First-principles data

Formula & Symmetry & Theory & Threshold energy for strong absorption (10 per micrometer) [eV] & 589 nm reflectivity [%] & RI at 589 nm & Absorption index k at 589 nm & RI at 193 nm & Absorption index k at 193 nm \\
\hline
RbAgSiCl₆ & P312, no. 149 & WC & 4.869 & 8.805 & 1.844 & 0.000 & 2.324 & 0.372 \\